1. gas-phase dissociation Sb(SiMe3)Cl2 → Sb(SiMe3)Cl + Cl: r²SCAN-D4//ωB97X-D3(BJ) (remark: not checked against measurements) BDE(0 K) 3.36 eV